Computed values

According to rev-vdW-DF2//r²SCAN+rVV10, the reaction Hf(NMe2)4 → C8H23HfN4* + H* (by C-H scission; Hf(NMe2)4 = tetrakis(dimethylamido)hafnium) at a full inhibitor layer of ethanethiol (bound by EtSH → C2H5S* + ½ H2; 6.3 per nm²) on bare Ru(0001) (1.57 nm² cell) (remark: not checked against measurements; a product has no bond to the surface, and might desorb) has a reaction energy (from the separated reactants to the adsorbed products) of 0.84 eV. According to rev-vdW-DF2//r²SCAN+rVV10, CdMe2 adsorbed on α-cristobalite SiO2(101) with 4.9 single silanols per nm² (molecularly adsorbed at 0.61 per nm²) (remark: the same calculation in r2SCAN+rVV10 missed its lab check) has an adsorption energy (negative if bound) of -0.39 eV. According to RPBE//rev-vdW-DF2, the reaction Ir(EtCp)(cod)(g) + 3/2 Al(CH3)2Cl(g) → IrAl(s) + 1/2 AlCl3(g) + cyclo[C(CCH2)CHCHCHCH](g) + 4 C2H4(g) + 1/4 C2H2(g) + 5/2 CH3(g) (cod: 1,5-cyclooctadiene) (remark: this method missed its lab check, putting depositions too far uphill) has an electronic reaction energy of 6.26 eV, a reaction free energy with each gas at 1 bar (200 °C) of 1.18 eV, a reaction free energy with each gas at 1 bar (300 °C) of 0.25 eV and a reaction free energy with each gas at 1 bar (400 °C) of -0.67 eV. At the r²SCAN+rVV10 level, SiMe3(NHSiMe3) adsorbed on 4H-SiC(0001), with one H on each top Si atom (molecularly adsorbed at 0.64 per nm²) (remark: not checked against measurements) shows an adsorption energy (negative if bound) of -0.40 eV. According to r²SCAN ΔSCF on r²SCAN+rVV10 geometries, a Si atom (in C4H12NSi; bonded to 2 C and N, and to Ge of the surface) of reacted SiMe2(NMe2)2 (split into C4H12NSi (on Ge and Si) and C2H6N (on Si)) on bare Si0.5Ge0.5(100), with buckled dimers (p(2×2)) (coverage 0.82 per nm²) (remark: its lab check passed, but had no case like this; one random arrangement of the alloy; other products may be lower) has a core-level Si 2p3/2 binding energy (from the vacuum level of the adsorbate-free surface, calibrated to one measured line) of 106.07 eV, a core-level Si 2p3/2 binding-energy shift (relative to the substrate's own line) of 1.86 eV, an initial-state part of the Si 2p3/2 shift (relative to the substrate's own line) of 1.04 eV and a final-state (screening) part of the Si 2p3/2 shift (relative to the substrate's own line) of 0.82 eV. According to r²SCAN+rVV10, an arsenic substitutional on selenium (As_Se) in alpha-GeSe has a distance from the As atom to its nearest neighbour, Ge (charge 0) of 2.49 Å, a displacement of the As atom from the lattice site (charge 0) of 0.13 Å, a distance from the As atom to its nearest neighbour, Ge (charge -1) of 2.49 Å and a displacement of the As atom from the lattice site (charge -1) of 0.17 Å. According to HSE06-D3//r²SCAN+rVV10, SiHMe3 adsorbed on bare monoclinic ZrO2(-111) (coverage 0.75 per nm², reacted: split into SiC3H9 (on O) and H (on Zr), 1 Si-H bond opened) (remark: not checked against measurements; other products may be lower) has a reactive adsorption energy from the gas (negative if exothermic) of -1.58 eV. According to r²SCAN+rVV10, the reaction NMe2* + H* → HNMe2 (ligand's removal by adsorbed hydrogen; following HNMe2 → NMe2* + H*) on clean Ir(111) (1.02 nm² surface cell) has a H-N distance at the transition state (a bond that the reaction forms) of 1.64 Å, a H-Ir distance at the transition state (a bond that the reaction breaks, shortest of 3) of 1.69 Å, a H-Ir distance at the transition state (a bond that the reaction breaks, longest of 3) of 2.92 Å, a N-Ir distance at the transition state (a bond that the reaction breaks, shorter of two) of 2.03 Å, a N-Ir distance at the transition state (a bond that the reaction breaks, longer of two) of 3.64 Å and a lower bound on the transition state's imaginary frequency of 878 cm-1. At the r²SCAN level, interstitial H near the interface of amorphous Al2O3 on amorphous InGaZn4O7 (2.1 Å into the amorphous InGaZn4O7 from interface 2, bonded to 1 O at charge +1, bonded to 1 O at charge -1, Fermi level at the VBM of amorphous InGaZn4O7, against H2 molecules) (remark: one site in one model; not checked against measurements) shows a formation energy (charge +1) of -1.64 eV. At the B2GP-PLYP-D3(BJ)//ωB97X-D3(BJ) level, the gas-phase ion-pair formation e⁻ + SbH2(NHMe) → SbH2⁻ + NHMe⁺ (rearranged) + e⁻ (remark: not checked against measurements) shows a thermochemical threshold energy at 0 K of 7.01 eV. According to RPBE//rev-vdW-DF2, the reaction Ti(CH3CH(CH3)O)3(NH2)* → Ti(CH3CH(CH3)O)3(NH)* + H* on N/Ti-terminated TiN(100) has an activation barrier from the adsorbed reactant of 1.44 eV. According to r²SCAN, a free-standing 0.47 nm diameter [010] nanowire of Ni₂Si [Pnma] (6 atoms/cell, cell formula Ni₄Si₂) has a share of the bulk's bonds lost in the ideal cut (bonds of up to 2.78 Å) of 50 % and a share of undercoordinated atoms in the ideal cut of 100 %. According to RPBE//rev-vdW-DF2, the reaction Rh(CH2CHCHCH2)Cp(g) + 1/2 CH3CH(CH3)OH(g) → Rh(s) + CpH(g) + 1/2 CH3C(CH2)OH(g) + CH2CHCHCH2(g) (remark: this method missed its lab check, putting depositions too far uphill) has an electronic reaction energy of 0.36 eV, a reaction free energy with each gas at 1 bar (200 °C) of -0.60 eV, a reaction free energy with each gas at 1 bar (300 °C) of -0.79 eV and a reaction free energy with each gas at 1 bar (400 °C) of -0.97 eV. At the r²SCAN level, monoclinic (P21/c) HfO2 with La on 12.5% of the cation sites and compensating vacancies on 3.12% of the O sites (clamped to the polar phase's (001) plane at -2% biaxial strain, in its own lowest orientation, one quasi-random Hf28La4O62 cell) (remark: not checked against measurements) shows a theoretical band gap (counting any defect levels) of 4.29 eV. At the harmonic transition-state theory on r²SCAN+rVV10//rev-vdW-DF2 level, bond scission in SiF₃I* yielding SiF₃* + I* on hexagonal MoSi₂(101̄1) terminated by Si atoms (remark: the same calculation in rev-vdW-DF2 missed its lab check on barriers) shows a log10 of the forward rate constant in s⁻¹ (200 °C) of 7.8, a log10 of the forward rate constant in s⁻¹ (300 °C) of 8.5, a log10 of the forward rate constant in s⁻¹ (400 °C) of 9.1 and a log10 of the reaction probability per collision from the gas (300 °C) of -4.7. At the r²SCAN level, a Ga atom (bonded to 5 O; 3.71 Å from the defect) at an O vacancy (charge +2; the missing O was bonded to 2 Ga and 1 Zn; nearest metals Ga at 1.9 Å, Ga at 2.0 Å, Zn at 2.7 Å, Zn at 2.8 Å and Zn at 3.2 Å) in amorphous InGaZnO4 (cooled at 3 K/ps) (remark: such values missed their lab check; a learned potential made the glass; the sign means little, as η is near 1) shows a quadrupole coupling C_Q of ⁷¹Ga of 15.6 MHz and a field-gradient asymmetry η of 0.93. According to scalar-relativistic Hartree-Fock, an isolated neutral Fe–I atom pair (unrestricted formalism, lowest electronic state obtained) (remark: unlike r2SCAN's) has a net number of unpaired spins (1.2 Å apart) of 1, a net number of unpaired spins (1.8 Å apart) of 5, a net number of unpaired spins (2 Å apart) of 5 and a net number of unpaired spins (2.2 Å apart) of 5. At the r²SCAN+rVV10 level, strontium-doped HfO₂ in the polar Pca2_1 phase, Sr on 3.12% of cation sites with compensating V_O on 1.56% of O sites ((111) layer under equibiaxial strain of -3%, one Hf₃₁SrO₆₃ special quasi-random cell, domain-wall-free polarization reversal through the tetragonal phase) (remark: the tetragonal structure is no minimum here, so the path may pass by others) shows a mean travel of the anions relative to the cations of 0.574 Å and an effective charge of an anion over its travel of -1.95 e. According to PBEsol, a perovskite SrTiO₃/CaTiO₃ (111) superlattice (2 and 2 cation planes in turn, stress-free, space group P1, pseudocubic axes a ≤ b ≤ c, single domain at 0 K and fixed strain) (remark: the same calculation in r2SCAN+rVV10 missed its lab check; a very soft mode makes the permittivity uncertain normal to the layers; functionals disagree over twofold along one direction; functionals disagree on whether it's polar; the cell is polar, so this may be a frozen ferroelectric's response; omits the quantum motion that keeps real SrTiO3 non-polar) has a mean static permittivity of 760, a static permittivity normal to the layers of 650, a static permittivity along a of 1390, a static permittivity along b of 454 and a static permittivity along c of 424. At the r²SCAN level, Pt₅TlP [P4/mmm] (r2SCAN-relaxed structure) shows a product ρλ of resistivity and mean free path (constant mean free path, along a) of 30.4 ×10⁻¹⁶ Ω m², a product ρλ of resistivity and mean free path (constant mean free path, along c) of 20.9 ×10⁻¹⁶ Ω m² and a product ρλ of resistivity and mean free path (constant mean free path, from the conductivity's mean over directions) of 26.4 ×10⁻¹⁶ Ω m². At the r²SCAN+rVV10//rev-vdW-DF2 level, surface-bound Si(CH₃)₃(OC(CH₃)(CHC(CH₃)(O))) on Ni(111) (remark: the same calculation in rev-vdW-DF2 missed its lab check on binding energies) shows a harmonic free energy of adsorption at 10 Pa (200 °C) of -0.87 eV, a harmonic free energy of adsorption at 10 Pa (300 °C) of -0.53 eV and a harmonic free energy of adsorption at 10 Pa (400 °C) of -0.19 eV. At the scalar-relativistic LDA level, an isolated neutral S–Cu atom pair (energies in the center-of-mass system, collision at zero impact parameter, lowest state found) (remark: not checked against measurements) shows a distance of closest approach (at 1 eV) of 1.501 Å, a distance of closest approach (at 3 eV) of 1.443 Å, a distance of closest approach (at 10 eV) of 1.311 Å, a distance of closest approach (at 30 eV) of 1.122 Å, a distance of closest approach (at 100 eV) of 0.881 Å and a distance of closest approach (at 300 eV) of 0.685 Å. At the DD-r²SCAN level, a vacancy on the nitrogen sublattice (V_N) in wurtzite GaN [P6₃mc] (total spin moment of 1 μB in the +2 charge state and 0 μB in the +1 charge state) (remark: one charge is never the lowest (negative U)) shows a transition level above valence band (+2/+1) of 0.68 eV and a transition level below conduction band (+2/+1) of 3.01 eV. At the PBE0-D3(BJ)//ωB97X-D3(BJ) level, the gas-phase ligand-exchange reaction IrF₆ + BH₃ → IrHF₅ + BH₂F (remark: not checked against measurements; strong spin-orbit coupling is left out) shows a reaction enthalpy at 298 K of -160.8 kJ/mol.